DFT results

r²SCAN gives hexagonal Zn2Co3O8 [P6_3mc, No. 186] (-1% isotropic strain within the (0001) plane) a net moment of 0.23 μB per atom.

PW91 gives ZnMn2Se4 [Fd-3m] (+1.5% uniaxial strain along [001], other dimensions held) a density of states within about 0.4 eV of the Fermi level of 0.401 states/eV per atom, a spin polarisation near the Fermi level of 67.71 % and a largest spin moment on one atom of 3.787 μB.

GGA-PBE gives rhombohedral ordered ZrSi1.5Ge2.5 [R3m, No. 160] an energy of formation of 0.16 eV per atom.

GGA-PBE gives tetragonal BiSi2NbO8 [I-4m2, No. 119] (uniaxially strained by +2.25% along [001], zero transverse strain) a hole mass (harmonic mean over directions) of 0.575 m_e, an energy relative to the unstrained cell of 7.270 meV/atom and a uniaxial stress, positive in tension of 8.826 GPa.

LDA predicts that cubic Ag3HfC [Pm-3m, No. 221] has a volume of 15.4 Å³ per atom.

r2SCAN+rVV10 gives monoclinic ordered W0.375Mo0.625N [Cm, No. 8] a volume of 10.1 Å³ per atom.

PBE+D3(BJ) predicts that HfSe2 [P-3m1] (on the lattice of HfS2) has a density of states within about 0.2 eV of the Fermi level of 0.117 states/eV per atom.

PBE+U gives tetragonal Mn2NiLa4O10 [I4/mmm, No. 139] a lattice constant a of 3.946 Å and a lattice constant c of 28.38 Å.

r²SCAN gives trigonal MnCd3As2I2 [P3m1, No. 156] (moments aligned ferromagnetically) a largest spin moment on one atom of 4.281 μB.

GGA-PBE gives hexagonal CaKCO3F [P-6m2, No. 187] (lattice parameters set to KSrCO3F values) a static permittivity of 15.7.

GGA-PBE gives rhombohedral ordered In0.2Ga0.2Al0.6As [R3m, No. 160] a volume of 24.7 Å³ per atom.

GGA-PBEsol gives rhombohedral ZrBaPCl [R3m, No. 160] a theoretical band gap of 0.00 eV.

GGA-PBE predicts that rhombohedral ordered RuGe0.75Si0.25 [R3, No. 146] (+2% isotropic strain within the (11-20) plane) (remark: doubtful: the gap is so narrow that the bands may be crossed or inverted) has a theoretical band gap of 0.01 eV.

revPBE predicts that cubic silver [Im-3m, No. 229] has a density of states within about 0.2 eV of the Fermi level of 0.283 states/eV per atom, a mean Fermi velocity of 14.12 10⁵ m/s, an elastic constant C11 of 71.87 GPa and an elastic constant C12 of 75.95 GPa.

HSEsol predicts that monoclinic ordered Ga0.75Al0.25P0.5As0.5 [Cm, No. 8] (uniaxially strained by +1.5% along [001], zero transverse strain) has a theoretical smallest direct gap of 1.659 eV.

AM05 predicts that Hg5S3Se2 [R3m] (remark: doubtful: it includes the strain energy of another functional's geometry) has an energy of formation of -0.16 eV per atom.